Relaxed structures from a DFT study of these cases:
- a regular Si-Si bond with added 2 H near the interface of SiO2 on Si0.5Ge0.5(001) strained to Si
- a regular Si-Si bond near the interface of SiO2 on Si0.5Ge0.5(001) strained to Si

They can include metastable forms and reference structures, such as a clean host or a free molecule. Learned potentials proposed many of the starting structures, and made any amorphous part.

A periodic cell (Ge44H8O69Si89, charge +2), relaxed in HSE06:
210
Lattice="10.8886 0 0 0 10.8886 0 0.5626 0.159 30.5215" pbc="T T T"
O 2.857 8.126 0.138
O 8.364 2.643 0.259
Si 4.381 4.133 0.617
Si 1.684 7.056 0.58
Si 3.927 9.287 0.619
Si 1.304 1.201 0.694
Si 7.269 1.516 0.749
Si 9.129 9.077 0.742
Si 9.432 3.756 0.839
Si 7.495 7.319 0.765
Si 2.792 5.376 1.866
Ge 5.613 8.201 1.937
Ge 5.704 2.775 2.031
Si 8.3 5.467 1.999
Ge 0.129 8.204 1.955
Si 2.791 10.838 1.993
Si 8.264 10.795 2.105
Ge 0.103 2.606 2.164
Ge 4.199 1.363 3.338
Ge 4.195 6.742 3.299
Si 1.527 4.059 3.384
Ge 9.702 6.768 3.42
Si 1.479 9.522 3.425
Ge 9.609 1.24 3.543
Si 7.005 4.132 3.463
Si 6.869 9.529 3.473
Si 2.868 8.152 4.733
Si 2.88 2.743 4.774
Si 8.312 2.742 4.839
Ge 0.162 5.371 4.837
Ge 5.543 5.41 4.819
Si 8.297 8.172 4.779
Ge 0.132 10.784 4.915
Ge 5.516 10.877 4.851
Ge 1.54 1.36 6.207
Ge 6.953 1.37 6.227
Si 9.652 4.047 6.241
Si 4.182 4.062 6.223
Ge 1.561 6.791 6.199
Ge 6.965 6.802 6.205
Si 4.144 9.491 6.204
Si 9.598 9.464 6.259
Ge 0.154 2.727 7.645
Ge 5.579 2.754 7.635
Si 2.86 5.399 7.627
Si 8.291 5.388 7.602
Ge 0.142 8.148 7.62
Ge 5.57 8.196 7.612
Si 2.828 10.831 7.61
Si 8.278 10.846 7.625
Ge 4.171 1.342 8.991
Ge 9.626 1.335 9.041
Si 1.54 4.064 9.04
Si 6.974 4.078 9.039
Ge 9.64 6.75 9.011
Ge 4.194 6.793 9.037
Si 1.502 9.504 9.027
Si 6.943 9.529 9.034
Si 2.883 2.729 10.424
Si 8.302 2.747 10.446
Ge 5.592 5.403 10.447
Ge 11.027 5.373 10.436
Si 2.846 8.19 10.433
Si 8.294 8.154 10.374
Ge 11.013 10.823 10.448
Ge 5.543 10.876 10.421
Ge 1.555 1.335 11.823
Ge 6.911 1.389 11.84
Si 4.207 4.061 11.846
Ge 1.53 6.769 11.838
Ge 6.998 6.798 11.841
Si 9.589 9.468 11.794
Si 4.164 9.555 11.828
Si 9.652 4.061 11.861
Si 8.209 10.788 13.143
Ge 11.058 2.706 13.224
Si 2.903 5.395 13.244
Ge 10.954 8.123 13.202
Ge 5.573 8.224 13.172
Ge 5.574 2.798 13.336
Si 8.335 5.412 13.264
Si 2.854 10.861 13.289
Ge 9.593 1.232 14.471
Si 1.544 4.063 14.627
Ge 4.256 6.84 14.608
Si 1.471 9.432 14.559
Si 6.912 9.523 14.634
Si 7.018 4.145 14.721
Ge 9.627 6.784 14.741
Ge 4.204 1.351 14.761
Si 10.965 10.76 15.831
Si 8.393 2.661 15.936
Si 2.803 8.148 15.973
Si 3.075 2.999 16.081
Ge 11.114 5.391 16.073
Ge 5.843 5.735 16.096
Si 8.229 8.229 16.074
Ge 5.597 10.823 16.155
O 1.06 0.971 16.576
Si 7.221 1.23 17.345
Si 10.042 3.654 17.267
Si 4.242 4.615 17.291
Si 9.521 9.675 17.318
Si 1.815 6.559 17.387
Si 3.956 9.584 17.379
Si 0.687 1.992 17.759
O 2.305 2.558 17.807
Ge 6.924 7.193 17.794
O 3.023 5.555 17.884
H 3.04 10.562 18.028
O 8.434 10.957 18.03
H 2.707 2.975 18.583
O 4.924 3.864 18.575
H 9.591 4.007 18.623
O 6.799 2.007 18.705
O 1.087 7.161 18.709
O 10.006 8.937 18.685
Si 5.305 8.54 18.916
H 8.629 0.278 18.967
O 11.154 1.156 19.063
Si 6.259 3.395 19.371
O 7.456 4.487 19.378
O 9.561 6.395 19.454
Si 10.627 7.624 19.457
Si 7.977 6.019 19.67
O 5.93 9.818 19.752
O 4.715 7.499 20.032
Si 10.883 1.169 20.67
O 5.773 3.081 20.85
O 9.264 1.026 20.905
O 11.03 8.105 20.933
O 0.599 2.553 21.191
O 7.731 6.288 21.249
O 4.631 0.754 21.275
Si 5.598 10.357 21.257
O 0.676 10.728 21.275
O 3.185 2.893 21.423
Si 4.516 7.619 21.649
Si 4.657 2.308 21.728
O 1.553 4.897 21.927
Si 10.923 9.378 21.927
O 7.008 10.808 21.873
O 2.999 7.189 21.974
O 4.856 9.158 22.046
Si 8.561 0.167 22.14
Si 1.745 3.285 22.083
O 9.339 9.643 22.156
O 5.506 6.647 22.45
Si 6.992 6.072 22.694
Si 2.303 6.013 22.842
O 6.943 4.506 23.108
O 5.138 2.519 23.245
O 0.789 9.104 23.303
O 8.747 0.947 23.517
O 1.552 2.715 23.566
O 3.459 5.196 23.611
O 1.318 6.638 23.939
O 7.681 6.911 23.882
Si 6.165 3.463 24.089
H 1.945 3.147 24.332
Si 0.643 8.002 24.483
O 9.989 7.699 24.724
O 7.172 2.502 24.89
Si 8.09 1.177 24.985
O 5.317 4.319 25.158
Si 3.9 5.081 25.159
Si 8.565 7.176 25.219
O 7.211 10.757 25.389
O 2.721 4.172 25.801
O 4.037 6.542 25.808
O 1.322 8.548 25.813
O 9.319 1.441 25.986
O 8.722 5.779 26.026
O 7.949 8.335 26.167
O 5.437 8.798 26.18
H 2.777 10.555 26.312
Si 6.875 9.527 26.408
O 0.76 2.65 26.66
Si 4.544 7.636 26.896
Si 2.126 9.398 26.934
Si 10.154 2.206 27.136
Si 2.03 3.533 27.12
O 9.362 3.58 27.487
Si 8.976 5.159 27.503
O 3.256 8.379 27.532
O 3.133 2.602 27.834
O 5.301 4.138 27.914
O 6.897 10.167 27.897
O 5.416 6.814 27.991
O 1.622 4.744 28.089
O 1.093 9.92 28.061
O 10.193 6.003 28.188
O 10.332 1.134 28.339
O 5.385 1.443 28.263
O 7.61 5.337 28.337
Si 4.577 2.814 28.521
Si 6.025 5.435 28.588
Si 6.159 0.216 28.992
Si 0.585 5.509 29.056
Si 11.008 10.731 29.065
O 9.906 9.713 29.687
O 1.412 6.693 29.78
O 5.108 10.192 29.821
H 7.761 7.236 29.86
O 7.251 0.89 29.965
O 4.414 3.132 30.101
O 10.903 4.459 30.129
H 2.472 2.245 30.227
O 5.743 5.379 30.19
O 0.927 0.321 30.374

A periodic cell (Ge44H8O69Si89, charge +1, net moment 1 μB), relaxed in HSE06:
210
Lattice="10.8886 0 0 0 10.8886 0 0.5626 0.159 30.5215" pbc="T T T"
O 2.865 8.128 0.136
O 8.368 2.651 0.247
Si 4.392 4.121 0.62
Si 1.693 7.055 0.577
Si 3.921 9.291 0.641
Si 1.322 1.188 0.688
Si 7.279 1.521 0.747
Si 9.142 9.079 0.745
Si 9.44 3.761 0.827
Si 7.509 7.324 0.761
Si 2.81 5.38 1.857
Ge 5.628 8.208 1.931
Ge 5.722 2.776 2.033
Si 8.317 5.473 1.992
Ge 0.146 8.21 1.952
Si 2.801 10.842 2.009
Ge 0.121 2.611 2.14
Si 8.286 10.805 2.099
Ge 4.223 1.364 3.336
Ge 4.215 6.747 3.291
Si 1.546 4.063 3.365
Ge 9.723 6.771 3.41
Si 1.492 9.525 3.431
Ge 9.636 1.251 3.533
Si 7.026 4.139 3.456
Si 6.891 9.537 3.461
Si 2.897 8.161 4.728
Si 2.908 2.758 4.753
Si 8.343 2.755 4.828
Ge 0.194 5.381 4.82
Ge 5.572 5.424 4.811
Si 8.325 8.184 4.762
Ge 5.55 10.887 4.843
Ge 0.16 10.804 4.913
Ge 1.583 1.383 6.192
Ge 6.988 1.381 6.214
Si 4.21 4.071 6.205
Si 9.69 4.061 6.226
Ge 1.591 6.798 6.186
Ge 6.999 6.817 6.189
Si 4.181 9.503 6.192
Si 9.627 9.475 6.241
Ge 0.204 2.753 7.628
Ge 5.613 2.769 7.614
Si 2.897 5.412 7.609
Si 8.335 5.411 7.58
Ge 0.175 8.165 7.599
Ge 5.615 8.216 7.599
Si 2.88 10.86 7.59
Si 8.32 10.86 7.609
Ge 9.685 1.349 9.006
Ge 4.229 1.354 8.988
Si 1.582 4.09 9.035
Si 7.019 4.095 9.001
Ge 4.237 6.806 9.007
Ge 9.678 6.772 8.998
Si 1.544 9.536 8.983
Si 6.994 9.545 9.023
Si 2.936 2.751 10.407
Si 8.362 2.765 10.389
Ge 5.649 5.426 10.409
Ge 11.074 5.415 10.428
Si 2.893 8.229 10.372
Si 8.347 8.181 10.373
Ge 11.069 10.844 10.42
Ge 5.62 10.897 10.42
Ge 1.609 1.349 11.797
Ge 7.028 1.406 11.816
Si 4.278 4.087 11.808
Si 9.681 4.082 11.817
Ge 7.039 6.817 11.823
Ge 1.576 6.852 11.796
Si 9.658 9.498 11.788
Si 4.217 9.557 11.785
Si 2.964 5.473 13.145
Ge 11.097 2.738 13.163
Si 8.373 5.427 13.239
Ge 5.609 8.235 13.156
Ge 11.028 8.193 13.222
Si 8.324 10.828 13.166
Si 2.933 10.87 13.243
Ge 5.681 2.816 13.266
Ge 9.722 1.274 14.517
Si 1.621 4.128 14.465
Ge 4.308 1.379 14.644
Ge 4.292 6.845 14.596
Si 1.564 9.502 14.592
Si 6.962 9.541 14.595
Si 7.065 4.16 14.709
Ge 9.675 6.801 14.698
Si 3.027 2.939 15.843
Si 8.469 2.707 15.934
Si 11.086 10.811 15.926
Ge 0.302 5.392 15.962
Si 2.868 8.16 15.99
Si 8.208 8.181 16.032
Ge 5.749 5.62 16.107
Ge 5.661 10.858 16.107
O 1.088 0.873 16.934
Si 10.171 3.682 17.215
Si 9.53 9.63 17.226
Si 7.305 1.234 17.316
Si 4.111 4.422 17.268
Si 1.838 6.528 17.349
Si 4.037 9.626 17.363
Ge 6.887 7.127 17.753
O 8.562 0.102 17.925
O 3.001 5.486 17.852
Si 0.718 2.027 18.012
H 3.129 10.615 17.998
H 9.213 0.606 18.506
O 4.949 3.774 18.503
H 9.648 4.187 18.494
O 10.021 8.88 18.588
O 6.854 1.963 18.696
O 2.116 2.43 18.708
O 1.075 7.088 18.676
Si 5.343 8.541 18.914
O 10.589 1.273 19.106
Si 6.256 3.337 19.334
O 7.447 4.44 19.393
O 9.532 6.373 19.446
Si 10.613 7.585 19.392
H 2.289 2.605 19.638
Si 7.95 5.983 19.638
O 5.971 9.773 19.824
O 4.691 7.493 20
Si 10.638 1.219 20.739
O 5.713 3.046 20.808
O 10.999 8.098 20.868
O 9.087 1.143 21.191
O 0.52 2.535 21.228
O 7.69 6.276 21.221
O 0.501 10.748 21.19
O 4.573 0.726 21.259
Si 5.538 10.324 21.296
O 3.103 2.856 21.429
Si 4.461 7.592 21.607
Si 4.601 2.284 21.69
Si 10.817 9.371 21.841
O 2.949 7.128 21.916
O 1.472 4.86 21.981
O 4.735 9.133 22.04
Si 1.669 3.25 22.121
O 9.224 9.578 22.078
O 6.878 10.765 22.066
Si 8.447 10.983 22.266
O 5.465 6.646 22.431
Si 6.952 6.066 22.658
Si 2.248 6.001 22.834
O 6.895 4.5 23.082
O 5.08 2.516 23.21
O 0.699 9.129 23.223
O 1.51 2.67 23.604
O 3.409 5.199 23.614
O 8.739 0.703 23.712
O 1.281 6.682 23.919
O 7.649 6.892 23.86
Si 6.122 3.444 24.046
H 1.915 3.111 24.358
Si 0.593 8.053 24.425
O 9.946 7.74 24.713
O 7.147 2.481 24.826
Si 8.012 1.141 25.078
O 5.28 4.286 25.138
Si 3.865 5.053 25.15
Si 8.527 7.188 25.191
O 7.057 10.796 25.523
O 1.292 8.636 25.733
O 2.689 4.133 25.789
O 4 6.5 25.828
O 8.724 5.803 26.015
O 9.21 1.454 26.106
O 7.881 8.336 26.139
O 5.363 8.776 26.234
H 2.814 10.557 26.343
Si 6.8 9.5 26.464
O 0.725 2.637 26.686
Si 4.469 7.603 26.921
Si 2.091 9.412 26.906
Si 2.006 3.52 27.123
Si 10.115 2.226 27.191
O 9.356 3.625 27.52
Si 8.969 5.202 27.501
O 3.156 8.333 27.521
O 3.123 2.606 27.841
O 5.311 4.124 27.912
O 5.34 6.798 28.028
O 1.045 9.949 28.015
O 6.864 10.088 27.975
O 1.606 4.753 28.068
O 10.188 6.043 28.189
O 5.383 1.431 28.253
O 7.591 5.39 28.313
O 10.32 1.174 28.407
Si 4.577 2.805 28.518
Si 6.008 5.433 28.59
Si 6.143 0.211 29.015
Si 0.581 5.525 29.046
Si 11.002 10.741 29.071
O 9.906 9.716 29.687
O 1.421 6.695 29.775
H 7.778 7.243 29.855
O 5.066 10.233 29.852
O 7.245 0.898 29.966
O 4.422 3.123 30.099
O 10.899 4.467 30.108
H 2.487 2.217 30.206
O 5.762 5.36 30.194
O 0.96 0.287 30.371

A periodic cell (Ge44H8O69Si89), relaxed in HSE06:
210
Lattice="10.8886 0 0 0 10.8886 0 0.5626 0.159 30.5215" pbc="T T T"
O 2.859 8.134 0.158
O 8.37 2.65 0.277
Si 1.688 7.063 0.606
Si 3.922 9.299 0.643
Si 1.306 1.202 0.731
Si 4.384 4.136 0.665
Si 9.123 9.079 0.733
Si 7.273 1.532 0.785
Si 7.493 7.321 0.756
Si 9.444 3.761 0.85
Si 2.788 5.379 1.884
Ge 5.614 8.198 1.933
Si 8.296 5.466 1.989
Ge 0.114 8.202 1.957
Si 2.789 10.833 2.018
Ge 5.699 2.766 2.061
Si 8.264 10.787 2.108
Ge 0.112 2.62 2.179
Ge 4.198 6.739 3.297
Ge 4.2 1.345 3.356
Si 1.53 4.059 3.4
Ge 9.696 6.752 3.416
Si 1.47 9.506 3.426
Ge 9.618 1.227 3.533
Si 7.012 4.125 3.46
Si 6.868 9.515 3.472
Si 2.856 8.13 4.724
Si 2.871 2.72 4.775
Si 8.307 2.716 4.823
Ge 0.149 5.354 4.84
Ge 5.537 5.39 4.801
Si 8.28 8.14 4.772
Ge 0.123 10.762 4.907
Ge 5.511 10.848 4.855
Ge 1.53 1.329 6.193
Ge 6.952 1.343 6.214
Si 4.182 4.039 6.202
Si 9.641 4.008 6.227
Ge 1.552 6.771 6.191
Ge 6.947 6.762 6.193
Si 9.588 9.43 6.232
Si 4.131 9.455 6.192
Ge 5.567 2.723 7.609
Ge 11.019 2.675 7.625
Si 8.264 5.332 7.578
Si 2.852 5.365 7.597
Ge 5.542 8.142 7.594
Ge 11.004 8.116 7.599
Si 2.808 10.788 7.587
Si 8.269 10.798 7.596
Ge 4.161 1.297 8.943
Ge 9.617 1.263 9.019
Si 1.527 4.02 8.984
Si 6.964 4.016 9.031
Ge 4.168 6.744 9.028
Ge 9.607 6.702 8.963
Si 1.472 9.469 9.003
Si 6.935 9.464 8.985
Si 8.271 8.094 10.341
Ge 5.531 10.805 10.338
Si 8.274 2.636 10.422
Si 2.855 2.672 10.36
Ge 10.991 5.312 10.352
Ge 5.582 5.355 10.423
Si 2.786 8.135 10.401
Ge 10.993 10.766 10.453
Si 4.129 9.52 11.734
Ge 6.898 1.234 11.807
Ge 1.547 1.301 11.794
Si 4.182 3.985 11.769
Si 9.655 3.969 11.767
Ge 1.43 6.715 11.779
Ge 6.982 6.751 11.824
Si 9.566 9.382 11.783
Si 2.817 5.323 13.101
Ge 5.515 8.212 13.092
Ge 5.527 2.65 13.211
Ge 11.048 2.67 13.192
Si 8.35 5.295 13.159
Ge 10.887 8.035 13.231
Si 8.181 10.643 13.169
Si 2.877 10.83 13.225
Ge 9.587 1.176 14.403
Ge 4.144 6.764 14.41
Si 6.987 3.981 14.512
Si 1.492 9.409 14.463
Si 1.567 4.037 14.581
Ge 4.193 1.316 14.742
Si 6.841 9.369 14.684
Ge 9.541 6.622 14.757
Ge 5.866 5.69 15.71
Si 10.8 10.526 15.688
Si 8.355 2.591 15.836
Si 7.547 7.434 15.909
Si 2.809 8.106 15.873
Si 3.045 2.955 16.096
Ge 11.126 5.319 16.081
H 9.85 9.466 16.122
Ge 5.629 10.837 16.164
O 0.59 0.39 16.953
Si 10.056 3.497 17.146
Si 4.334 4.655 17.223
Si 1.847 6.566 17.347
Si 3.969 9.536 17.297
Si 7.326 1.195 17.389
O 2.221 2.355 17.409
Si 0.704 1.817 17.692
O 3.131 5.631 17.771
H 2.992 10.476 17.907
O 8.427 10.968 17.896
Ge 7.312 7.773 18.253
H 9.551 3.903 18.473
O 5.13 4.097 18.521
O 6.896 2.153 18.649
O 1.235 7.189 18.725
O 10.174 8.96 18.701
Si 8.659 9.603 18.776
Si 5.274 8.671 18.995
O 0.431 1.446 19.228
Si 6.397 3.532 19.34
O 7.58 4.655 19.432
Si 10.802 7.684 19.504
O 9.769 6.416 19.586
Si 8.163 6.144 19.796
O 5.717 10.048 19.802
O 4.688 7.651 20.135
H 8.448 9.981 20.163
Si 10.99 1.347 20.784
O 5.874 3.192 20.82
O 11.185 8.219 20.987
O 9.394 1.244 21.112
Si 5.622 10.515 21.35
O 0.77 10.86 21.344
O 0.683 2.692 21.416
O 7.931 6.367 21.392
O 4.674 0.913 21.476
O 3.307 3.119 21.512
Si 4.764 2.497 21.764
Si 4.601 7.756 21.75
O 7.089 10.908 21.883
Si 11.03 9.503 21.967
O 1.629 5.05 22.06
Si 8.642 0.283 22.192
Si 1.868 3.436 22.195
O 3.097 7.349 22.156
O 4.975 9.278 22.179
O 9.455 9.77 22.27
O 5.624 6.749 22.481
Si 7.112 6.202 22.776
Si 2.389 6.148 22.965
O 5.265 2.724 23.282
O 7.089 4.654 23.256
O 0.876 9.2 23.362
O 8.73 1.003 23.622
O 1.754 2.858 23.69
O 3.556 5.319 23.716
O 7.75 7.084 23.969
O 1.41 6.748 24.088
Si 6.27 3.605 24.182
H 2.205 3.286 24.423
Si 0.728 8.131 24.558
O 10.083 7.816 24.859
O 7.217 2.606 25.018
Si 8.087 1.244 25.068
O 5.414 4.45 25.265
Si 3.974 5.161 25.254
Si 8.642 7.297 25.298
O 7.177 10.845 25.483
O 2.812 4.206 25.87
O 1.417 8.714 25.874
O 4.036 6.603 25.952
O 9.32 1.456 26.086
O 8.76 5.876 26.08
O 8.018 8.439 26.265
O 5.481 8.825 26.254
Si 6.901 9.59 26.476
H 2.887 10.686 26.463
O 0.779 2.687 26.682
Si 4.576 7.701 27.005
Si 2.205 9.517 27.025
Si 2.047 3.569 27.143
Si 10.178 2.254 27.184
O 9.399 3.642 27.514
Si 8.988 5.213 27.537
O 3.309 8.48 27.641
O 3.119 2.628 27.891
O 5.276 4.185 27.974
O 6.905 10.202 27.974
O 1.613 4.79 28.088
O 5.439 6.868 28.103
O 1.147 10.013 28.143
O 5.38 1.483 28.295
O 10.183 6.056 28.26
O 10.372 1.211 28.415
O 7.608 5.345 28.358
Si 4.566 2.847 28.566
Si 6.033 5.462 28.649
Si 6.144 0.257 29.037
Si 0.589 5.531 29.084
Si 11.009 10.78 29.122
O 9.897 9.732 29.678
O 1.426 6.707 29.801
H 7.757 7.248 29.849
O 5.081 10.236 29.852
O 7.237 0.928 30.001
O 4.397 3.148 30.145
O 10.928 4.454 30.141
H 2.464 2.181 30.203
O 5.776 5.373 30.252
O 0.865 0.322 30.484
